Simulation summary

compound, space group, case, theory, remark, result
an O vacancy with added H near the interface of amorphous HfO2 on amorphous InGaZnO4, -, 1.0 Å into the amorphous InGaZnO4 from interface 1, HISS, one site in one model; includes a wider rearrangement of the stack; a lower structure may be missing; the passivant doesn't stay bonded at the defect; not checked against measurements, "dissociation energy for release of a free H atom, defect charge q = +2 in both initial and final states 1.13 eV; Eb(H) at EF = EV of a-InGaZnO4 (vs. free H atom, Eb > 0 means bound) 6.28 eV; binding energy of H relative to a free H atom (positive if bound), Fermi level at midgap of amorphous InGaZnO4 4.51 eV; dissociation energy for release of a free H atom, EF = E_CBM of a-InGaZnO4 2.73 eV"
clean (111) facet of bixbyite-structured In2O3, -, "surface O atom (bonded to H and 3 In; 0.1 Å above the adsorbate-free surface's top heavy atom) beside reacted EtSH (split into C2H5S (on In) and H (on O)), at a coverage of 0.56/nm²", r²SCAN+rVV10, other products may be lower, r(O-H) 0.96 angstrom; shortest O–In bond length 2.28 angstrom; distance from O to its farthest bonded In neighbor 2.33 angstrom
cyclo[CH(CH2CH3)CH2CH2CH2CH2] adsorbate on the Si-terminated (111) surface of CoSi2, -, -, r²SCAN+rVV10//rev-vdW-DF2, the same calculation in rev-vdW-DF2 missed its lab check, "surface binding energy of the adsorbate, Eb (negative if bound) -0.55 eV; E_form using CH4 gas and H2 gas as references 4.72 eV"
AlF3/α-AlF3(01-12) with one AlF3 unit added, -, "reaction Al(CH3)2* + F* + CH4(g) → Al(CH3)3* + HF(g) at the added Al atom (originally bonded to 5 F), 1.92 nm² supercell", RPBE//r²SCAN+rVV10, not checked against measurements; a state may be metastable, reaction energy ΔE for taking up the ligand 2.84 eV
NiCp2 adsorbed on bare W(110), -, "coverage 0.88 per nm², intact", rev-vdW-DF2, "the same calculation in r2SCAN+rVV10 missed its lab check; partly dissociated, with a bond stretched by over 18%", "adsorption energy, negative when adsorption is favourable -5.15 eV"
β-Si3N4, P63/m, "C on N's site next to P on Si's site, in its lowest form at each charge", DD-r²SCAN, the pair may not be bound; not checked against measurements, "(0/2−) transition level above the valence band 5.44 eV; pressure dependence of the (0/-2) level above EV, d(ET − EV)/dP 18 meV/GPa; pressure coefficient of the energy separation from the (0/-2) level up to the CBM -4 meV/GPa"
bare InP(110), -, "C atom (in C6H18HfN3; bonded to 3 H and N; one of 6 alike) of the adsorbed product of the step Hf(NMe2)4 → Hf(NMe2)3* + NMe2*, coverage 0.68 per nm²", HSE06 ΔSCF on r²SCAN+rVV10 geometries, "its lab check passed, but had no case like this; the product may have lower forms", carbon 1s ionisation energy referred to the adsorbate-free surface's vacuum level after calibration against a single measured line 290.91 eV
AlH(N(CH3)2)2 adsorbed on Al-terminated Al3Ta(110), -, -, detailed balance with unit sticking on rev-vdW-DF2, this method missed its lab check on binding energies, log10(kd/s⁻¹) for desorption at 200 °C -11.7; log10(kd/s⁻¹) for desorption at 300 °C -6.2; log10(kd/s⁻¹) for desorption at 400 °C -2.4
dissociation of adsorbed CH3OH to adsorbed CH3 and OH on Sc/Si-terminated ScSi(010) (c < a < b setting), -, -, r²SCAN+rVV10//rev-vdW-DF2, the same calculation in rev-vdW-DF2 missed its lab check; the program warned about an electronic state, forward activation barrier from the adsorbed reactant 0.83 eV
thermal ALD of Ru on Ru(10-15) using Ru(Me-amd)2(CO)2 and H2O, -, "doses: 10 Pa for 2 s then 100 Pa for 10 s, with 5 s purges, Me-amd: N,N'-dimethylacetamidinate", a mean-field microkinetic model on optB88-vdW//rev-vdW-DF2 (worse than guessing on published processes), "this model missed its lab check; every site acts as a step edge in the model; the precursor already loosens a ligand as it lands; the model has no sink for the precursor's carbon, so any that stays limits growth; self-limited growth; growth that counts as self-limited may still rise with the dose", "net GPC (Ru, 200 °C) 27 atoms/nm²; net GPC (Ru, 300 °C) 21 atoms/nm²; net GPC (Ru, 400 °C) 17 atoms/nm²"
the reaction SiH2OC(CH3)(CHC(CH3)(O))* → acac* + SiH2* on Si-terminated IrSi(011) (axes b < a < c), -, acac: acetylacetonate, harmonic transition-state theory on rev-vdW-DF2, this method missed its lab check on barriers; the saddle is mainly another motion than the bond's breaking, "log₁₀ of the forward rate constant kf (s⁻¹) at 200 °C 1.7; log₁₀ of the forward rate constant kf (s⁻¹) at 300 °C 4.0; log₁₀ of the forward rate constant kf (s⁻¹) at 400 °C 5.6; log10(k_rev/s⁻¹) at 300 °C, per site at unit coverages 8.7"
perovskite SrTiO3 with 1 Mg and 2 Ta both substituting for Ti per 4 formula units, -, "lowest arrangement found, stress-free, space group P-1, pseudocubic axes a ≤ b ≤ c, single domain at 0 K and fixed strain", r²SCAN+rVV10 with PBEsol's Born charges and ε∞, this method missed its lab check; functionals disagree over twofold along one direction; its symmetry isn't settled; omits the quantum motion that keeps real SrTiO3 non-polar, mean zero-frequency dielectric permittivity ε(0) 175; static dielectric constant along a 207; εb(0) 131; static relative permittivity along the c axis 187
one Ca atom on suspended single-layer 1H-WS2 containing one W vacancy, -, -, HSE06+rVV10 on r²SCAN+rVV10 geometries, not checked against measurements; a trap on the path costs more to leave; leaving the opening costs more, out-of-plane migration barrier through the layer from the landing site 0.43 eV
reactant complex (RC) for the insertion reaction AlF3 + SiF2 → Al(SiF3)F2 in the gas phase, -, spin-zero state, ωB97X-D3(BJ), -, scissile Al–F bond distance 1.66 angstrom; Mayer bond order for the aluminum–fluorine bond that undergoes cleavage in the reaction 1.08; aluminum–silicon distance for the bond that the reaction forms 2.60 angstrom; Mayer bond order of the new Al–Si bond made by the reaction 0.51; silicon–fluorine distance for the bond that the reaction forms 3.22 angstrom; Mayer bond order of the new Si–F bond made by the reaction 0.00
Mn migration along the Σ9 (221)[1-10] symmetrical tilt grain boundary in fcc Cu, -, -, RPBE, the same calculation in r2SCAN missed its lab check, migration energy of the Mn–vacancy pair on Cu sites along [1-10] 0.59 eV; migration energy of the Mn–vacancy pair on Cu sites along [11-4] 0.69 eV
O vacancy near the interface of a SiO2 layer on top of Si3N4, -, "4.1 Å from interface 2 in a-SiO2, coordinated by 2 Si", HSE06, one site in one model, "total spin magnetisation in charge state +1 1 μ_B; shortest distance between Si atoms on opposite sides of the vacancy, charge state +1 5.04 angstrom; largest atomic Hirshfeld spin population, on Si, charge state +1 0.71 μ_B"
MnP-type RhSi(011) slab with one Br-for-Si substitution 1.4 Å from its Si-terminated surface, -, axes chosen so that b < a < c, rev-vdW-DF2, "this method missed its lab check on pure metals; metastable, as the impurity lies over 1 eV lower away from the site; reference state: a whole plane shifted sideways, so it may depend on the slab's size", segregation energy relative to the equivalent site 4.2 Å below the surface (negative if this site is favored) -0.23 eV
tetragonal Mo2B, I4/mcm, r2SCAN structure, r2SCAN, the lattice has imaginary phonons at 295 K in one or more functionals, "specific Sharvin conductance, (001) plane 1.06 ×10¹⁵ S/m²; specific Sharvin conductance, (100) plane 0.881 ×10¹⁵ S/m²; specific Sharvin conductance, (110) plane 0.931 ×10¹⁵ S/m²; specific Sharvin conductance, (101) plane 1.01 ×10¹⁵ S/m²; specific Sharvin conductance, (111) plane 1.00 ×10¹⁵ S/m²"
gas-phase ion-pair formation e⁻ + MoCp2F → MoCpF⁺ + Cp⁻ + e⁻, -, -, ωB97M-V//ωB97X-D3(BJ), not checked against measurements, thermochemical onset at 0 K 8.32 eV
tetragonal P42/nmc Hf0.5Zr0.5O2 co-doped with Gd on 6.25% of cation sites and F on 3.12% of anion sites, -, "fully relaxed Hf15Zr15Gd2O62F2 supercell, one special quasi-random structure", r²SCAN+rVV10, -, calculated density 8.276 g/cm3; effective frequency of the polar phonons 196 cm^-1
gas-phase negative ion formation via e⁻ + NiClBr → NiBr⁻ + Cl, -, -, CCSD(T)//ωB97X-D3(BJ), not checked against measurements; a ground state's spin is unsure, thermochemical onset at 0 K 2.42 eV
gas-phase reaction MoCl5(OtBu) → MoCl5 + OtBu, -, -, a collision-limit estimate on PBE0-D3(BJ), not checked against measurements, "log10(k∞,max/s⁻¹) at 200 °C -1.4; log10(k∞,max/s⁻¹) at 300 °C 2.3; log10(k∞,max/s⁻¹) at 400 °C 4.9"
hydrogen interstitial (H_i) in a-In-Ga-Zn-O with In:Ga:Zn = 2:2:1, -, mean of the values at the individual sites, HISS + transition-state theory with r²SCAN prefactors, a learned potential made the glass; not checked against measurements; only 11 of 32 sites gave a value; in r2SCAN it would probably ionise first at some sites; a larger cell would probably lower r2SCAN's barrier at most sites, "log10 rate constant (s⁻¹) at 100 °C for transfer of H from metal to oxygen forming OH, lowest-barrier path, charge state -1 -4.7; log10 rate constant (s⁻¹) at 250 °C for transfer of H from metal to oxygen forming OH, lowest-barrier path, charge state -1 0.4; log10 rate constant (s⁻¹) at 400 °C for transfer of H from metal to oxygen forming OH, lowest-barrier path, charge state -1 3.3"
[CoCl4]²⁻ anion in water, -, "tetrahedral, quartet", B3LYP-D4/C-PCM with no outer waters, -, highest harmonic frequency 276 cm^-1
GaN, -, "point defect Pt_{i}, charge 0, atom: Ga with 2 N at 1.84 to 1.86 Å and 1 Pt at 2.20 Å, 2.2 Å from the defect", HSE06 ΔSCF on r²SCAN geometries, "such values missed their lab check, which had only other elements", Ga 2p core-level shift relative to the perfect crystal 0.57 eV
the gas-phase dissociative electron attachment e⁻ + HNMe2 → CH2NHMe + H⁻, -, parent molecule: dimethylamine, PBE0-D3(BJ)//ωB97X-D3(BJ), not checked against measurements, thermochemical onset at 0 K 3.15 eV
ZnTe, -, point defect Cr_{i}, r²SCAN+rVV10, a lower state may be missing, N_unpaired (q = +2) 4; N_unpaired (q = +1) 5; Cr local moment for q = +2 (PAW sphere) 3.51 μ_B; Cr local moment for q = +1 (PAW sphere) 3.81 μ_B
P21/c ZrO2 with 6.25% of the cations replaced by Ti, -, "epitaxially strained to the (001) plane of the polar phase at 0% biaxial strain, in its own lowest-energy orientation, single Zr30Ti2O64 SQS", r²SCAN+rVV10, not checked against measurements, energy above the polar Pca2_1 film -31.9 meV per formula unit
a-SiO2-coated a-InGaZnO4 (model structure 2), -, Ga atom (bonded to 5 O at 1.87 to 2.02 Å; 1.1 Å into the amorphous InGaZnO4 from the interface) in a stack, PBEsol ΔSCF on HSE06 geometries, atoms' shifts narrowly missed their lab check; one small model of the interface, core-level shift (CLS) of Ga 2p from its mean binding energy at interior sites of the amorphous InGaZnO4 0.01 eV; initial-state (IS) term of the Ga 2p core-level shift (CLS) with the mean line inside the amorphous InGaZnO4 taken as zero -0.17 eV; core-hole screening contribution to the Ga 2p shift with respect to the average line in the interior of the amorphous InGaZnO4 0.18 eV
initial adduct of HfCl4 with Si(NH2)(OSiH3)3 in their gas-phase reaction to form Hf(NHSi(OSiH3)3)Cl3 and HCl, -, singlet; second reactant: a molecular model of an amino group on oxide; surface modeled: silicon oxynitride, PBE0-D3(BJ)//ωB97X-D3(BJ), not checked against measurements, enthalpy change from the free reactants at 298 K -117.2 kJ/mol
"hydroxylated monoclinic HfO2(001), with 7.6 bridging OH per nm²", -, 1.05 nm² cell, HSE06//r²SCAN+rVV10, -, VBM position of the slab on the absolute vacuum scale -7.82 eV; LUMO level of the slab relative to vacuum -1.85 eV
gas-phase dissociative electron attachment e⁻ + MnMe(CO)3 → Mn(CO)3⁻ + CH3, -, -, r²SCAN-D4//ωB97X-D3(BJ), not checked against measurements; the double hybrid and the other functionals disagree; a ground state's spin is unsure, thermochemical onset at 0 K 0.47 eV